DFT results

Crystal	Space group	System	Theory	Remark	Result
polar orthorhombic (Pca21) ZrO2 with Sc on 6.25% of the cation sites, compensating vacancies on 1.56% of the O sites and uncompensated vacancies on 1.56% of the O sites	-	stress-free, one quasi-random Zr30Sc2O62 cell, single domain, axis 1 the long one and 3 along the polarization as counted from fluorite	r²SCAN+rVV10	-	piezoelectric tensor component e33 at fixed internal coordinates 0.61 C/m2; e33, ionic part -2.22 C/m2; clamped-ion component C33 of the elastic tensor 414 GPa
Si0.5Ge0.5(100)(2×1) at 1 ML H coverage (one H on each dimer atom)	-	Mo(CO)6 adsorbed, slab cell with a surface area of 1.22 nm²	transition-state theory on r²SCAN+rVV10	not checked against measurements; one random arrangement of the alloy	log10(k_des/s⁻¹) for molecular desorption at 150 °C 12.8
surface step Al(Me-amd)(C2H5)2(ads) → Al(Me-amd)(C2H5)(ads) + C2H5(ads) on the Al/Ir termination of IrAl(110)	-	Me-amd: N,N'-dimethylacetamidinate	rev-vdW-DF2	this method missed its lab check	activation energy from the adsorbed reactant 0.01 eV; E_TS − E(gas-phase reactant) -2.13 eV
gas-phase reaction Cu(nacnac)(SMe2) → Cu(nacnac) + Me2S	-	nacnac: N,N'-dimethyl-2,4-pentanediiminato	ωB97M(2)//PBE0-D3(BJ)	this method missed its lab check	DH_298 (bond dissociation enthalpy) 103.3 kJ/mol
Ti-decorated bcc Mo Σ11(113)[1-10] symmetric tilt GB	-	dopant on Mo site, 1.01 dopant atoms/nm²	PBEsol + Landauer transport	the same calculation in r2SCAN missed its lab check on pure metals' clean boundaries; may not be converged	added area-specific resistance vs. the undoped boundary -0.007 fΩ m²; Sharvin-corrected specific resistance 0.810 fΩ m²; mean reflection coefficient for electrons 50.5 %; areal Landauer conductance 0.6236 ×10¹⁵ S/m²
elemental ruthenium	P6_3/mmc	unsupported (10-10) film with a thickness of 0.94 nm, made, 8 atomic planes, top and bottom Ru-terminated and truncated 0.78 Å above the next plane, [1-210] transport at 300 K	PBEsol on rescaled r²SCAN geometries	not checked against measurements; functionals differ widely on its moments	ballistic conductance per unit width 16.5 G₀/nm; specific ballistic conductance G_b/A 1.37 ×10¹⁵ S/m²; Sharvin conductance per unit area relative to the bulk value 0.929; electrical conductivity normalized to the bulk value for the same constant relaxation time 0.672
first intermediate in the aqueous cleavage of the Si-O bond of Si(OSiH3)2F-OSiH3 (a cluster model of SiO2) by HF with H3O⁺	-	3 further explicit waters, etchant at 1 mol/L, its parts already together, associative path; at this point: adduct	B3LYP-D4/C-PCM	-	Si–O_LG distance (LG: leaving group) 1.692 Å
splitting of adsorbed CH into C and H adatoms on Al/Ni-terminated NiAl(110)	-	-	harmonic transition-state theory on optB88-vdW//rev-vdW-DF2	the same calculation in rev-vdW-DF2 missed its lab check on barriers	log10 of the forward rate constant in s⁻¹ at 200 °C 1.7; log10 of the forward rate constant in s⁻¹ at 300 °C 3.8; log10 of the forward rate constant in s⁻¹ at 400 °C 5.2; log10 of the reverse reaction rate per site in s⁻¹ at unit coverages and 300 °C 5.7